- AgCoPO4(011) slab (space group P-1, triclinic), terminated by O over O and AgCoP, from the bulk band edges: hybrid DFT (HSE06) conduction band minimum below the vacuum level 3.33 eV
- ordered W0.5Mo0.5O3 (space group Amm2, orthorhombic), substitutional nickel impurity at the tungsten site: hybrid DFT (HSE06) (-/4-) defect level above the top of the valence band 1.66 eV, (-/4-) defect level below the bottom of the conduction band 1.07 eV